Simulation summary

Cs2PbSe3 [C2/m] by r²SCAN -> formation enthalpy -0.95 eV/atom
Al4ZnCdO8 [F-43m] by GGA-PBEsol -> compression modulus 194 GPa
Nb2CN [P3m1], +3.6% uniaxial strain along [1-100] by r²SCAN -> calculated Eg 0.00 eV
R-Nb2O5, -2% equibiaxial strain in (001) by GGA-PBE -> average in-plane stress (tensile positive) -6.999 GPa
B2NAs [P-6m2], in the B2NP lattice by DFT-LDA (remark: doubtful: the gap is so narrow that the bands may be crossed or inverted) -> calculated Eg 0.10 eV
RhCo [R-3m] by GGA-PBE -> density of electronic states g(E) within roughly 0.2 eV on either side of the Fermi level 1.487 states/eV per atom, average Fermi velocity 3.608 10⁵ m/s, spin polarization near EF -21.33 %, maximum local spin moment 1.814 μ_B
SnRuBa2O6 [P4/mmm] by GGA-PBE -> ρ 6.963 g/cm^3, mean nearest-neighbour (NN) spacing 2.217 Å, lattice constant a 5.858 Å, unit cell dimension c 4.104 Å, average distance from the Ru site to its 6 nearest neighbors 2.042 Å
TaSn3Se8 [P2/m], +1% biaxial strain in the (010) plane by r2SCAN+D3(BJ) -> calculated Eg 0.00 eV
GaIn2As2Sb [P-3m1], -1.6% equibiaxial strain in (0001) by GGA-PBE -> average volume per atom 23.7 Å³/atom
In2PAs [R3m], +1% uniaxial strain along [11-20] by GFN1-xTB (tight binding) -> E_strained − E_unstrained 0.458 meV/atom, σ (uniaxial, tension positive) 0.546 GPa
Pt3V2SSe9 [P3m1] by LAK -> net magnetization 0.16 μB per atom
Zn6SSe4Te [P3m1] by GGA-PBE -> lowest zone-center optical phonon frequency (negative if imaginary) 30.22 1/cm